Computed values

crystal, case, functional, remark, result
"SiO2(101) (α-cristobalite, single SiOH: 4.9 nm⁻²)", "Ni atom (in C5H5Ni; bonded to 5 C, and to O of the surface) of the adsorbed product of the step O-H* + NiCp2 → O-Ni(C5H5)* + CpH, θ = 0.61 nm⁻²", HSE06 ΔSCF on r2SCAN+rVV10 geometries, "not checked against measurements; the product may have lower forms; less sure, as electrons probably drifted into a level that the hole pulls down; about the mean of a spin-split line; functionals disagree widely; less sure for a transition metal in a compound", shift in Ni 2p3/2 core ionisation energy relative to nickel attached to 4 C in Ni(CO)4 gas -0.22 eV
"bare NiSi(010), in the setting Pnma, whose b is the shortest axis", "surface Ni atom (bonded to H and 4 Si, and to Si of the adsorbate; 0.2 Å above the adsorbate-free surface's top heavy atom) beside intact adsorbed SiH3(NEt2), coverage 0.89 per nm²", r2SCAN ΔSCF on r2SCAN+rVV10 geometries, "its lab check passed, but had no case like this; the thin slab distorts; the surface is metastable, as it has a lower form", "E_B(Ni 2p3/2) − E_B(substrate Ni 2p3/2) 0.03 eV; Ni 2p3/2 core-level shift excluding final-state screening, relative to the same line of the substrate -0.08 eV; final-state term of ΔE_B(Ni 2p3/2) relative to the substrate peak 0.11 eV"